Calculations on an O atom (bonded to 1 Ga and 2 Zn; 2.82 Å from the defect) at an O vacancy (charge +2; the missing O was bonded to 2 Ga and 1 Zn; nearest metals Zn at 1.9 Å, Ga at 2.2 Å, Zn at 2.5 Å, Zn at 2.6 Å and Ga at 2.9 Å) in amorphous indium gallium zinc oxide with an atomic ratio of In:Ga:Zn = 1:1:2 with LAK on r2SCAN geometries (remark: such values missed their lab check; a learned potential made the glass; includes a lasting rearrangement of the glass; the sign means little, as η is near 1) yield a NQCC C_Q for ¹⁷O of -5.31 MHz.

Calculations on the gas-phase electron-impact dissociative ionization SnH3(NiPr2) + e⁻ → NiPr2⁺ (rearranged) + SnH3 + 2e⁻ with ωB97M-V//ωB97X-D3(BJ) (remark: not checked against measurements) yield a thermochemical onset at 0 K of 7.59 eV.

With RPBE//r2SCAN+rVV10, we obtain for the etch reaction ZnCl2(s) + 2 HCOOH(g) → Zn(HCOO)2(g) + 2 HCl(g) of ZnCl2 (bulk) in Pna21 (remark: only r2SCAN+rVV10 has a lab check's verdict) an overall reaction energy per atom removed of 1.49 eV.

With r2SCAN ΔSCF on r2SCAN+rVV10 geometries, we obtain for an O atom (in OH; bonded to H, and to Si of the surface) of reacted atomic O (turned into OH (with H from the slab, on Si)) on 4H-SiC(0001) with a full monolayer of hydrogen atop the surface silicon atoms (1.02 nm⁻² coverage) (remark: other products may be lower) an E_B(O 1s) (adsorbate-free surface E_vac = 0, calibrated to one experimental line) of 537.35 eV.

With r2SCAN+rVV10, we obtain for an O vacancy near the interface of amorphous Al2O3 on amorphous InGaZnO4 (6.4 Å into the amorphous InGaZnO4 from interface 1, total charge 0, reaction: the O vacancy + H2 → 2 H on its cations) (remark: one path at one site in one model; an end point may not be fully relaxed; more than one step, with one saddle converged; not checked against measurements) a transition-state energy, E_TS, with the bare neutral site and H2 in the gas phase as the energy zero of 1.82 eV.

Calculations on Re single atom on pristine 1H-phase NbS2 monolayer, free-standing with RPBE on rev-vdW-DF2 geometries (remark: not checked against measurements) yield a ΔE‡ for passage through the sheet, relative to the landing site of 2.76 eV.

Calculations on the As_O defect in α-aluminium oxide (As shifted off its lattice site (interstitial-like, adjacent vacancy), net defect charge +5, no phonon scattering by carriers, direction-averaged) with r2SCAN + T-matrix and Boltzmann transport (remark: this method missed its lab check on dopants that give free carriers; the defect's scattering is probably a little low; rough, as it's largely extrapolated to long waves) yield a κ_L at room temperature with 1 × 10²¹ defects/cm³ of 7.78 W/mK.

Calculations on an O DB with three Hf back bonds near the amorphous HfO2/monolayer WS2 interface (1.4 Å into the amorphous HfO2 from interface 2, total charge 0, reaction: O-H + H′2 → O-H′ + HH′) with HISS (remark: one path at one site in one model; not checked against measurements) yield a reactant-state energy measured from the neutral passivated site and a gas-phase H2 molecule at infinite separation of 0.43 eV, a saddle-point energy measured from the neutral passivated site and a gas-phase H2 molecule at infinite separation of 1.55 eV and an energy of the final configuration relative to an isolated uncharged passivated centre and one H2 molecule in vacuum of 0.42 eV.

With HSE06 ΔSCF on r2SCAN geometries, we obtain for an O atom (neighbours Ga at 1.81 Å (which has 4 O), Ga at 1.89 Å (4 O), In at 2.15 Å (6 O)) in amorphous InGaZnO4 (cooled at 3 K/ps) (defect-free, quenched sample 5) (remark: not checked against measurements; a learned potential made the glass) a XPS chemical shift ΔE_b of the O 1s level relative to its mean in the defect-free film of 0.40 eV.

With PBE0-D3(BJ)//ωB97X-D3(BJ), we obtain for the gas-phase reaction HfI4 + SiH3OH → Hf(OSiH3)I3 + HI (second reactant: a molecular model of a lone silanol, in its smallest model; surface modeled: silica) (remark: not checked against measurements) an enthalpy of activation at 298 K (singlet pathway, from separated reactants) of -4.6 kJ/mol.

With r2SCAN+rVV10//rev-vdW-DF2, we obtain for the reaction TaH3Cp2* + H* → TaH2Cp2* + H2* on Si-terminated TaSi2(10-12) (remark: this method puts whole depositions too far uphill) a reaction energy at infinite separation of the adsorbed species of -0.19 eV.

Calculations on Hf on Ru's site at the top of the slip by [001] on (110) in RuAl in Pm-3m with RPBE on r2SCAN geometries (remark: not checked against measurements; the reference site may not be converged; the straight path's top, though a path that relaxes sideways is lower) yield a ΔE_seg (site adjacent to the fault plane, nearest position, negative = segregation favored) of -0.419 eV.

With r2SCAN+rVV10, we obtain for an isolated slab with 6 metal-atom layers built from bulk ferroelectric Pca21 ZrO2 in the (100) orientation (polar axis along c, 2 HF adsorbed on each surface per 26 Å² cell) (remark: not checked against measurements) a surface energy per unit area (mean of both faces, relative to the crystal and free HF at 0 K) of -0.82 J/m2, a formation energy relative to monoclinic P21/c bulk and gas-phase HF at 0 K of -185.0 meV per cation, a relative energy of the parent bulk polymorph, referenced to bulk monoclinic P21/c of 34.8 meV per cation and a reaction energy per HF taken up by the bare film (negative if exothermic) of -2.078 eV.

Calculations on Ga single atom on pristine 1H-phase WS2 monolayer, free-standing with rev-vdW-DF2 on r2SCAN+rVV10 geometries (remark: the same calculation in r2SCAN+rVV10 missed its lab check) yield an adsorption energy at the most stable site, relative to the isolated atom (positive = bound) of 0.89 eV and a ΔE_TS for atom permeation, referenced to the gas-phase atom of 4.98 eV.

Calculations on the gas-phase reaction MoH2Cp2 + SiH3OH → MoH(OSiH3)Cp2 + H2 (second reactant: a molecular model of a lone silanol, in its smallest model; surface modeled: silica) with ωB97X-D3(BJ) yield a d(Mo–O) of the new bond in the first product of 2.07 Å, a Mo–O Mayer bond order in the first product (new bond) of 0.66, a first product's Hirshfeld charge on molybdenum of 0.51 e, an internuclear distance R(H–H) of the bond created in the second product of 0.76 Å and a Mayer bond order between the two newly bonded H atoms of the second product of 1.00.

With LAK + defect scattering theory, we obtain for the V_Rh defect in cubic metallic rhodium in Fm-3m, No. 225 a Δρ_0/c in the dilute limit of 3.38 μΩ cm per at.%.

With ωB97X-D3(BJ), we obtain for gaseous Sn(allyl)2⁻ (doublet, rearranged, anion of: bis(allyl)tin) a net Hirshfeld charge on the Sn atom of -0.20 e and a Hirshfeld spin density on Sn of 0.83.

With rev-vdW-DF2, we obtain for Ir(CH2CHCH2)(CO)3 dissociation into Ir(CO)3 and CH2CHCH2 on the Si-terminated (011) surface of IrSi (lattice axes b < a < c) an iridium-carbon distance in the activated complex (bond being broken) of 2.99 Å, a magnitude of the imaginary vibrational wavenumber at the saddle point, slab kept rigid of 43 cm⁻¹, a net Bader charge of the adsorbate at the transition state of -1.38 e and a ZPE correction to E_a,fwd of -0.04 eV.

Calculations on a cluster of 3 Rh atoms on α-cristobalite SiO2(101) with 4.9 surface F per nm² (lowest-energy structure found, unreacted with the surface) with DFT-PBEsol (remark: the same calculation in r2SCAN+rVV10 missed its lab check; an atom lies within the surface; rests on an intact structure that is metastable against reacting with the surface; the flat form isn't level) yield an energy gain per atom on clustering of isolated adatoms (positive if clustering is favourable) of 1.45 eV and an energy to remove one atom from the cluster as an isolated adatom of 3.14 eV.

With optB88-vdW//rev-vdW-DF2, we obtain for the reaction 3/2 [RhCl(CO)2]2(g) + 11/4 Si2H6(g) → Rh3Si4(s) + 3/2 SiCl2(g) + 6 CO(g) + 33/4 H2(g) (remark: this method missed its lab check, putting depositions too far uphill) a ΔE_el for the reaction of -0.88 eV, a reaction Gibbs energy at 200 °C with all gaseous species at partial pressures of 1 bar of -8.22 eV, a reaction Gibbs energy at 300 °C with all gaseous species at partial pressures of 1 bar of -9.60 eV and a reaction Gibbs energy at 400 °C with all gaseous species at partial pressures of 1 bar of -10.97 eV.

Calculations on a Ga atom (bonded to 3 C, and to O of the surface) of intact adsorbed GaEt3 on (2×2)-O/Ru(0001) (0.25 ML, hcp hollow) (0.99 nm⁻² coverage) with RPBE ΔSCF on r2SCAN+rVV10 geometries (remark: its lab check passed, but had no case like this; its calibration, in a metal, may not carry over; at best metastable, as a reacted form is lower) yield a Ga 2p3/2 core-electron binding energy (CEBE) from E_F on a scale anchored to one measured line of 1115.90 eV.

Calculations on the splitting of surface-bound CH4 into surface-bound CH3 and one hydrogen adatom on the nickel/silicon-terminated (010) face of NiSi (b the shortest axis, c the longest) with RPBE//rev-vdW-DF2 (remark: not checked against measurements) yield a reaction energy at infinite separation of the adsorbed species of -0.24 eV.

Calculations on a-Al2O3/a-SiO2 interface with a nearby oxygen vacancy (0.5 Å into the amorphous SiO2 from interface 1, total charge +1, reaction: H in the O vacancy → the vacancy + H on a nearby anion) with DFT-r2SCAN (remark: one path at one site in one model; the products have a lower arrangement; not checked against measurements) yield a reaction energy, ΔE of 1.52 eV.

With optB88-vdW//rev-vdW-DF2, we obtain for Ta(C2H4)I4(a) → TaI4(a) + C2H4(a) at the Al-terminated Al3Ta(110) surface (remark: the same calculation in rev-vdW-DF2 missed its lab check) a reaction barrier measured from the adsorbed reactant of 0.26 eV.